First-principles data

crystal; symmetry; system; method; remark; result
Sn₂CdBeAs₄; I-4; mobile electrons; r2SCAN + spin-orbit coupling; The undoped crystal's own electrons and holes change the coefficient by 10 μV/K or more up to 10¹⁸ per cm³ at 900 K, and the second set's often at heavier doping and lower temperature too. Those values hang on the gap, and on giving electrons and holes the same relaxation time. r2SCAN usually makes a gap too narrow. HSE06 gives these bands a gap of 0.77 eV; "S (300 K, doping 1e+18 cm⁻³) -162 μV K⁻¹; S (300 K, doping 1e+19 cm⁻³) -107 μV K⁻¹; S (300 K, doping 1e+20 cm⁻³) -55 μV K⁻¹"
Zr₃PbO₈; I-42m; holes; r2SCAN + spin-orbit coupling; -; "S (300 K, doping 1e+18 cm⁻³) 735 μV K⁻¹; S (300 K, doping 1e+19 cm⁻³) 537 μV K⁻¹; S (300 K, doping 1e+20 cm⁻³) 344 μV K⁻¹; S (300 K, doping 1e+21 cm⁻³) 181 μV K⁻¹"